Mo3Nb(0001) slab (R-3m), thickness t = 3.7 Å
functional: optB88-vdW
remark: doubtful: it includes the strain energy of another functional's geometry
surface energy σ: 2.98 J/m^2

Au3Mg2SnSr3(010) slab (Amm2), thickness t = 6.7 Å
functional: WC
remark: doubtful: it includes the strain energy of another functional's geometry
surface energy σ: 1.02 J/m^2